Simulation summary

r2SCAN run on a-InGaZnO (In:Ga:Zn = 3:2:1), Ga atom (with a share of the trapped electrons; neighbours O at 1.89, 1.91 and 1.94 Å; nearest metal Zn at 2.70 Å; 1.74 Å from the defect) at an O vacancy (charge 0; the missing O was bonded to 2 In, 1 Ga and 1 Zn; nearest metals Zn at 1.7 Å, Ga at 1.7 Å, In at 2.6 Å, In at 3.0 Å and In at 3.7 Å) (remark: such values missed their lab check; a learned potential made the glass) finished: ⁷¹Ga quadrupolar coupling constant C_Q = 19.2 MHz, EFG asymmetry parameter η = 0.40
PW6B95-D3(BJ)//ωB97X-D3(BJ) run on the gas-phase ligand exchange MoF5 + SiH2Cl2 → MoClF4 + SiH2ClF (remark: not checked against measurements) finished: H(TS) − H(separated reactants) at 298 K on the doublet (S = 1/2) surface = 7.0 kJ mol⁻¹